{"formula": "elementary step CHCCH* + * → CHC* + CH* on Al-terminated RuAl(100)", "xc": "harmonic transition-state theory on RPBE//rev-vdW-DF2", "log10(k_1/s⁻¹), forward step, T = 200 °C": -4.4, "log10(k_1/s⁻¹), forward step, T = 300 °C": -1.5, "log10(k_1/s⁻¹), forward step, T = 400 °C": 0.6, "log10 of the reverse rate coefficient in s⁻¹ per surface site at 300 °C, for unit coverages of the reacting species": 7.8}
{"formula": "Ru_2 on β-Si3N4(10-10) (4.5 NH2 nm⁻² and 4.5 NH nm⁻²)", "case": "lowest-energy structure found, unreacted with the surface", "xc": "r2SCAN+rVV10", "remark": "this method missed its lab check; may include a change of the surface itself; rests on an intact structure that is metastable against reacting with the surface", "island binding energy per atom with respect to well-separated adatoms (> 0 if bound) [eV]": 1.11, "adatom detachment energy (one atom, final state an isolated adatom) [eV]": 2.22}
{"formula": "adsorbate-free buckled-dimer Si(100)-p(2×2) surface", "case": "one impact of a neutral 50 eV Ar atom, incident along the normal, aimed at a point 0.1 Å from the middle of the widest gap between the top atoms, on a line that passes 2.00 Å from Si 1.4 Å below the top and 0.10 Å from Si 2.7 Å below the top, slab at 0 K, at the moment of the greatest force on the projectile", "xc": "r2SCAN molecular dynamics", "remark": "the slab is thin for this impact; one trajectory, not a mean", "vertical distance of the projectile below the host's top atom (negative above it) [Å]": 1.55}
{"formula": "interstitial O at the Σ27 35.4° asymmetric GB (1 -4 1)/(-11 -4 5) in fcc Cu", "case": "MLFF-screened site, rank 48 out of 91 counting from the most stable, areal solute concentration 1.23 atoms/nm²", "xc": "LAK + Landauer transport", "remark": "the same calculation in r2SCAN missed its lab check on pure metals' clean boundaries", "change in specific resistance relative to the clean grain boundary [fΩ m²]": 0.158, "RA product [fΩ m²]": 0.329, "electron reflection coefficient R (mean) [%]": 27.1, "area-normalised Landauer conductance, G/A [×10¹⁵ S/m²]": 0.8228}
{"formula": "adsorbate-free cubic-phase TaN(100) with structural distortion", "case": "surface Ta atom (bonded to 5 N, and to O of the adsorbate; 0.7 Å below the adsorbate-free surface's top heavy atom; one of 2 alike) beside intact adsorbed acetylacetone (enol), at a coverage of 0.65/nm²", "xc": "RPBE ΔSCF on r2SCAN+rVV10 geometries", "remark": "its lab check passed, but had no case like this; the thin slab distorts; the surface is metastable, as it has a lower form; the slab is probably too thin, so it may be 0.4 eV off; its calibration, in a metal, may not carry over; at best metastable, as a reacted form is lower", "Ta 4f7/2 binding energy (referenced to the Fermi level, calibrated to one measured line) [eV]": 23.97}
{"formula": "one fluorine atom introduced into the amorphous Ti37Al27C36 structure", "case": "avg. over cells, w/o ZPE", "xc": "PBEsol on rescaled r2SCAN geometries", "remark": "not checked against measurements; a cell of the glass isn't fully settled; for H in metallic glasses such barriers are mostly above the measured ones; a learned potential made the glass", "per-atom activation energy of the permeation coefficient with F2 gas as the reference state [eV]": -2.20}
{"formula": "adsorbed ruthenium cluster of 5 atoms on single-layer MoS2", "case": "energetically preferred 3D or upright adsorption geometry", "xc": "r2SCAN+rVV10", "smallest Ru-Ru separation within the cluster [Å]": 2.25, "shortest distance to a surface S atom [Å]": 2.18, "net Bader charge of the cluster [e]": 0.91, "cluster net spin magnetic moment from Hirshfeld analysis [μ_B]": 5.2, "binding energy of the cluster to the surface, relative to the free cluster in the same frozen geometry (positive if bound) [eV]": 6.83}
{"formula": "(11-20)-oriented α-AlF3", "case": "reaction Al* + F* + Ga(NMe2)3(g) → Al(NMe2)* + GaF(NMe2)2(g) at a top Al atom (originally bonded to 5 F), in-plane supercell area: 1.39 nm2", "xc": "rev-vdW-DF2//r2SCAN+rVV10", "remark": "not checked against measurements", "reaction energy of the ligand uptake step [eV]": -0.08}
{"formula": "In on Sn's site in free-standing monolayer 1T-SnSe2", "xc": "dielectric-dependent range-separated hybrid r2SCAN", "remark": "such values missed their lab check", "(+1/−1) defect level above the top of the valence band [eV]": 0.97, "(+1/−1) defect level below the bottom of the conduction band [eV]": 1.39, "vacuum-referenced (+1/-1) charge transition level [eV]": -6.08}
{"formula": "LiPtGa2", "sg": "Fm-3m", "case": "r2SCAN lattice parameters and atomic positions", "xc": "r2SCAN + Boltzmann transport with a constant mean free path", "remark": "not checked against measurements", "transverse Lorentz-force magnetoresistance Δρ/ρ (mean over three axes, B × MFP = 100 T nm) [%]": 0.96, "transverse Lorentz-force magnetoresistance Δρ/ρ (mean over three axes, B × MFP = 1000 T nm) [%]": 23, "longitudinal orbital magnetoresistance Δρ/ρ at Bℓ = 100 T nm, averaged over three axes [%]": 0.90, "longitudinal orbital magnetoresistance Δρ/ρ at Bℓ = 1000 T nm, averaged over three axes [%]": 21}
{"formula": "a Ge dangling bond (backed by two Ge and one O) near the interface of Al2O3 on Ge(001)", "case": "0.3 Å into the Ge from interface 2, the lower (001) face of Ge against Al2O3, total charge 0, reaction: Ge• + H2 → Ge-H + H", "xc": "RPBE + transition-state theory with a kT/h prefactor", "remark": "one path at one site in one model; the released atom ends up bonded, not free; an end point may not be fully relaxed; more than one step, with one saddle converged; not checked against measurements", "log10(k_reverse [s⁻¹]) at 125 °C, incl. ZPE": 7.1, "log10(k_reverse [s⁻¹]) at 400 °C, incl. ZPE": 9.7}
{"formula": "the reaction Rh(EtCp)(CO)2* + O* → Rh(cyclo[C(CHCH3)CHCHCHCH])(CO)2* + OH* on Rh(111)", "xc": "harmonic transition-state theory on r2SCAN+rVV10//rev-vdW-DF2", "remark": "the same calculation in rev-vdW-DF2 missed its lab check on barriers; the barrier may be too low, as DFT didn't follow the whole path; the slab's lower magnetic state isn't used", "log₁₀(k_1/s⁻¹), forward step, per site with θ = 1 for each adsorbed reactant, T = 200 °C": 3.9, "log₁₀(k_1/s⁻¹), forward step, per site with θ = 1 for each adsorbed reactant, T = 300 °C": 5.5, "log₁₀(k_1/s⁻¹), forward step, per site with θ = 1 for each adsorbed reactant, T = 400 °C": 6.6}
{"formula": "gas-phase dissociative electron attachment e⁻ + SiH3CH2SiH2Me → SiH3CH2SiHCH3⁻ + H", "case": "parent molecule: 1,3-disilabutane", "xc": "PBE0-D3(BJ)//ωB97X-D3(BJ)", "remark": "not checked against measurements", "thermodynamic threshold (T = 0 K) [eV]": 2.61}
{"formula": "quartz (SiO2)", "sg": "P3221", "case": "B_Si defect, total magnetization (μB): 2 for q = +1, 1 for q = 0, metastable minimum for q = +1", "xc": "DD-r2SCAN", "remark": "the same atoms are lower as another defect; such values missed their lab check", "relaxation energy in charge state +1, from the equilibrium geometry of charge state 0 [eV]": 1.46, "S (q = +1, from the q = 0 geometry)": 33, "ħω_eff, charge state q = +1, along the +1/0 configuration coordinate [meV]": 37, "relaxation energy in charge state 0, from the equilibrium geometry of charge state +1 [eV]": 2.15, "S (q = 0, from the q = +1 geometry)": 54, "ħω_eff, charge state q = 0, along the +1/0 configuration coordinate [meV]": 35}
{"formula": "a free-standing (010) film of 6 cation layers cut from polar orthorhombic (Pca21) ZrO2", "case": "polar axis c, with 1 × (3 O replaced by 2 N) on each face per 27 Å² cell", "xc": "one-shot HSE06 on r2SCAN+rVV10 orbitals and geometries", "remark": "not checked against measurements", "surface energy (mean of both faces, relative to the crystal and free NH3 and H2O at 0 K) [J/m^2]": 4.42, "E_rel w.r.t. bulk monoclinic P21/c, NH3(g) and H2O(g) at 0 K [meV per cation]": 1296.1, "bulk energy difference ΔE, parent phase minus monoclinic (P21/c) phase [meV per cation]": 62.4, "total energy change from the clean film per replacement of 3 O by 2 N, with NH3 uptake and H2O release (exothermic if negative) [eV]": 4.477, "IP − IP_bare (each from the bulk valence band edge and averaged over both faces) [eV]": -1.63}
{"formula": "LaInO3 (perovskite)", "case": "orthorhombic Pnma crystal, free of mechanical stress", "xc": "r2SCAN+rVV10", "remark": "not checked against measurements", "effective coordination number (ECoN) of In": 6, "largest In displacement magnitude u_max from ideal positions [Å]": 0.00, "largest O displacement magnitude u_max from ideal positions [Å]": 0.70}
{"formula": "transition state for diffusion of N into the Si-terminated C54-TiSi2(111) surface", "case": "axes a < b < c, the most weakly bound atom of an adsorbed layer of 4.4 N atoms/nm² (3 per cell), with the others left on the surface, between its most stable site on the surface and that up to 2.15 Å deep", "xc": "rev-vdW-DF2", "remark": "the clean surface is partly reconstructed", "height of N relative to the top atomic plane of the clean surface [Å]": -0.25, "minimum N–Si interatomic distance [Å]": 1.81, "minimum N–Ti interatomic distance [Å]": 1.89, "nearest-neighbor N–N distance between this atom and the rest of the layer [Å]": 2.73, "AIM atomic charge q_N [e]": -1.60}
{"formula": "gas-phase dissociation AsH2(NHtBu) → AsH2 + NHtBu", "xc": "B2GP-PLYP-D3(BJ)//ωB97X-D3(BJ)", "remark": "not checked against measurements", "D_0 [eV]": 2.52}
{"formula": "TiN(111), with a full layer of O in the places of the next N, and H on one O in three", "case": "reaction SiMe2(NMe2)2 → SiC6H18N2(H)* (in which the surface's O-H bond parts, with what it took from the surface in brackets; SiMe2(NMe2)2 = bis(dimethylamino)dimethylsilane), 0.93 nm² cell", "xc": "optB88-vdW//r2SCAN+rVV10", "remark": "not checked against measurements", "reaction energy from the separated reactants to the adsorbed products [eV]": -1.39}
{"formula": "gas-phase reaction SiBr3N(CH3)2 → CH3NCH2 + SiHBr3", "xc": "transition-state theory on CCSD(T)//PBE0-D3(BJ) with Lindemann falloff", "remark": "the same calculation in ωB97M-V missed its lab check on main-group rates", "log10 k (s⁻¹) at 300 °C in 100 Pa N2": -15.5}
{"formula": "a-In–Ga–Zn–O with cation ratio In:Ga:Zn = 2:2:1", "case": "98 O atoms, quenched sample no. 1, free of defects", "xc": "DFT (r2SCAN)", "remark": "not checked against measurements; a learned potential made the glass", "site-averaged O 1s binding energy shift ΔE_B without final-state effects for the 7 atoms with a first coordination shell of 2 Ga and 1 Zn, relative to the overall O average [eV]": -0.02, "site-averaged O 1s binding energy shift ΔE_B without final-state effects for the 14 atoms with a first coordination shell of 2 In and 1 Ga, relative to the overall O average [eV]": -0.04, "site-averaged initial-state O 1s core-electron binding energy (CEBE) shift in the 2 In + 1 Ga + 1 Zn coordination environment (11 sites, zero at the mean of all O) [eV]": 0.09, "site-averaged O 1s binding energy shift ΔE_B without final-state effects for the 3 atoms with a first coordination shell of 2 In and 2 Zn, relative to the overall O average [eV]": 0.02, "mean O 1s core-level binding-energy shift in the initial-state approximation for the 5 sites bonded to 3 In, with respect to the mean of all O sites [eV]": -0.42, "site-averaged O 1s binding energy shift ΔE_B without final-state effects for the 8 atoms with a first coordination shell of 3 In and 1 Ga, relative to the overall O average [eV]": 0.13}
{"formula": "amorphous InGaZnO4 with a low mass density of 4.75 g cm⁻³", "case": "O atom (neighbours Zn at 1.87 Å (which has 4 O), Zn at 1.99 Å (4 O), Zn at 2.06 Å (5 O), In at 2.24 Å (5 O)), defect-free, melt-quenched sample 3, broadened by 1 eV, energy scale aligned to the experimental peak of ZnO", "xc": "LAK with a full core hole on r2SCAN geometries", "remark": "such values missed their lab check; a learned potential made the glass", "oxygen K-edge XAS onset (0.25 Mb cross-section threshold) [eV]": 531.43, "E_centroid (O K-edge XAS, 528–548 eV) [eV]": 538.71, "O K-edge XANES peak energy (peak 1 of 3) [eV]": 533.8, "O K-edge absorption peak energy (2nd of 3 peaks) [eV]": 538.0, "E_peak (O K-edge absorption, peak 3 of 3) [eV]": 542.6}
{"formula": "the reaction Ru(EtCp)2* → Ru(EtCp)* + (EtCp)* on Ru(10-11)", "xc": "harmonic transition-state theory on r2SCAN+rVV10//rev-vdW-DF2", "remark": "the same calculation in rev-vdW-DF2 missed its lab check on barriers; the saddle is mainly another motion than the bond's breaking", "log10(k_1/s⁻¹), forward step, T = 200 °C": -1.0, "log10(k_1/s⁻¹), forward step, T = 300 °C": 1.5, "log10(k_1/s⁻¹), forward step, T = 400 °C": 3.3, "log10 of the reverse rate coefficient in s⁻¹ per surface site at 300 °C, for unit coverages of the reacting species": -26.6, "log10 of the reaction probability per incident gas molecule at 300 °C": 0.0}
{"formula": "amorphous SiOₓ with x = 1.5 (modelled as Si44O66)", "case": "reaction Si-O + H2O → Si-OH + H-O of one molecule with one Si-O bond, at the bond with the lowest transition state found", "xc": "rev-vdW-DF2 on r2SCAN+rVV10 geometries", "remark": "barely checked against measurements; the glass is a bond-switching model; probably about 0.2 eV too low, to judge by coupled cluster on molecules", "transition-state energy above the molecule's lowest state beside the bond [eV]": 0.75}
{"formula": "MoNi3", "sg": "Pmmn", "case": "geometry optimized at the r²SCAN level, axis convention a < c < b", "xc": "HSE06 + Boltzmann transport with a constant mean free path", "remark": "the same calculation in r2SCAN missed its lab check; a component's sign depends on the scattering that is assumed; so anisotropic that a polycrystal's value can lie far from the mean", "weak-field ordinary Hall coefficient at 295 K with the magnetic field along the a axis [×10⁻¹⁰ m³/C]": 0.305, "ordinary low-field Hall coefficient R_H for B ∥ b at 295 K (negative for electrons) [×10⁻¹⁰ m³/C]": 1.21, "R_H (ordinary, B → 0, B ∥ c, T = 295 K, negative if electron-like) [×10⁻¹⁰ m³/C]": -0.008, "direction-averaged ordinary low-field Hall coefficient R_H at 295 K (negative for electrons) [×10⁻¹⁰ m³/C]": 0.503}
{"formula": "a-SiBCN containing 8 at.% H (Si28B24N54C8H10 cell)", "case": "one N2 molecule, at one cell's bottleneck, in a ring of 5 Si, 2 B and 7 N atoms, centred 1.59 Å from the nearest atom of the undisturbed glass, closest contact N to H 1.93 Å, at the transition state", "xc": "r2SCAN+rVV10", "remark": "the glass is a bond-switching model; for the intact gas, which may also react with the glass", "rigid-host harmonic ω_max of the guest [cm⁻¹]": 2460, "2nd highest guest harmonic frequency in the frozen-host approximation [cm⁻¹]": 320, "ω_harm of the guest (3rd highest mode, fixed host) [cm⁻¹]": 260, "4th highest harmonic eigenfrequency of the guest with the glass immobilised [cm⁻¹]": 220, "5th highest harmonic eigenfrequency of the guest with the glass immobilised [cm⁻¹]": 200}
{"formula": "N occupying the oxygen site in amorphous 2:1:1 In-Ga-Zn oxide", "case": "at an O position whose bonds to In were 2.10, 2.17, 2.19 and 2.38 Å long before the defect was created", "xc": "HSE06 (relaxed in HSE06)", "remark": "a learned potential made the glass; not checked against measurements, and a related check on crystals missed; one site in one model", "reaction energy ΔE for V_O (charge 0) + ½N2 → filled site (charge -1) with E_F at the conduction band minimum (negative if favourable) [eV]": -0.01, "reaction energy ΔE for V_O (charge +2) + ½N2 → filled site (charge -1) with E_F at the conduction band minimum (negative if favourable) [eV]": -0.79}
{"formula": "zinc-blende ZnS(110), with one H2S for each top Zn, a third of them split into SH and H", "case": "N atom (in C6H18HfN3; bonded to 2 C and Hf; one of 3 alike) of the adsorbed product of the step S-H* + Hf(NMe2)4 → S-Hf(NMe2)3* + HNMe2, coverage 0.82 per nm²", "xc": "r2SCAN on r2SCAN+rVV10 geometries", "remark": "the surface is metastable, as it has a lower form; the product may have lower forms", "N Bader charge (ground state) [e]": -1.28, "net Bader charge of the core-ionized nitrogen atom, core-hole charge included [e]": -1.20, "core-hole-induced increase in the adsorbate's Bader electron count (overestimates CT)": 0.15, "range of initial-state N 1s core-level shifts among like atoms (max − min) [eV]": 0.29}
{"formula": "Ge(100)-p(2×2) (clean, buckled dimers)", "case": "surface Ge atom (bonded to 3 Ge, and to N of the adsorbate; 0.7 Å below the adsorbate-free surface's top heavy atom) beside intact adsorbed aniline, at a coverage of 0.78/nm²", "xc": "HSE06 ΔSCF on r2SCAN+rVV10 geometries", "remark": "a 3p hole stands in for the 3d one", "E_B(Ge 3d5/2) (adsorbate-free surface E_vac = 0, calibrated to one experimental line) [eV]": 34.28, "ΔBE(Ge 3d5/2) vs. the substrate peak [eV]": 0.45}
{"formula": "PtAl", "sg": "P213", "case": "randomly distributed substitutional Pt on Al sites, 6.2 defects per 100 lattice sites, i.e. 12% of the Al sublattice", "xc": "r2SCAN on PBEsol geometries", "electronic density of states at the Fermi energy, N(E_F) [states/(eV atom)]": 0.33}
{"formula": "Ag", "sg": "Fm-3m", "case": "substrate-free layer, 0.44 nm thick, parallel to the (110) plane, 3 ML, T = 300 K, I ∥ [1-10]", "xc": "DFT (r2SCAN)", "remark": "not checked against measurements", "Sharvin conductance per unit width with E_F shifted by -0.2 eV [G₀/nm]": 5.38, "Sharvin conductance per unit width with E_F shifted by -0.1 eV [G₀/nm]": 5.47, "Sharvin conductance per unit width with E_F shifted by +0.1 eV [G₀/nm]": 5.65, "Sharvin conductance per unit width with E_F shifted by +0.2 eV [G₀/nm]": 5.71}
{"formula": "barium-doped Hf0.5Zr0.5O2, monoclinic P21/c polymorph, 3.12% cation-site substitution, 1.56% of O sites vacant as compensation", "case": "fully relaxed, single Zr16Hf15BaO63 SQS", "xc": "HSE06 on r2SCAN+rVV10 geometries", "remark": "not checked against measurements", "HOMO offset relative to the polar orthorhombic Pca2_1 phase, with levels aligned at the anions [eV]": 0.05, "CBM position referenced to the CBM of the polar Pca21 phase, using anion alignment [eV]": 0.01}